DFT results

crystal & system & functional & remark & intrinsic coercive field from the path's steepest slope (forward) [MV/cm] & intrinsic coercive field from the path's steepest slope (backward) [MV/cm] \\
\hline
HfO₂:Ho (Pca2₁, 12.5% cation-site substitution, 3.12% of O sites vacant for charge balance) & no applied stress, one quasirandom Hf₂₈Ho₄O₆₂ supercell, single-domain homogeneous reversal, Pbcm-mediated, O crossing from one side of the cation planes to the other & DFT (r2SCAN) & the same calculation in r2SCAN+rVV10 missed its lab check; real films switch at far lower fields & 24.2 & 30.6 \\